Simulation summary

We ran PBEsol+D3(BJ) on RbNa<sub>2</sub>CuS<sub>2</sub> (I4/mmm, No. 139) (remark: doubtful) and found that its hole mass (harmonic mean over directions) is 1.536 m_e.

When Ba<sub>6</sub>BiSb<sub>2</sub>Br<sub>3</sub> (C2/m, No. 12) is calculated with rev-vdW-DF2 (remark: doubtful), the hole mass (harmonic mean over directions) is 0.516 m_e.